Task: estimate the PBEsol result for the (100) surface of MnP-type NiSi (space group Pnma) (5.1 Å film).
Answer: vacuum work function 5.0 eV
As measured, NiSi (Pnma) has a work function of 4.82 eV.

Task: estimate the PBE result for diiron arsenide (Fe2As) (space group P4/nmm).
Answer: electronic density of states near the Fermi level (within about 0.2 eV) 0.977 states/eV per atom, degree of spin polarisation around E_F -74.40 % and maximum local spin moment 2.182 μ_B
In experiments on it, the ordered moment is 1.28 μB (Cu2Sb type, for Fe, M(I) site).